Within PBE, Pb2ZrTiO6 in #99 is found to have a calculated smallest direct gap of 2.903 eV.
A sheet of HfTe5 (both in-plane lattice constants changed by +1.5%) was studied in LAK, where its work function equals 4.39 eV.